Calculated properties

Within r2SCAN meta-GGA, Cu on Zn's site next to interstitial Li in wurtzite ZnO [P63mc] (charge 0, Cs symmetry, local vibrational mode: the 4th highest of 7) (remark: may lie within the host's longitudinal optical band) is found to have an angle of the motion from the c axis (for the defect's Li) of 1 degrees.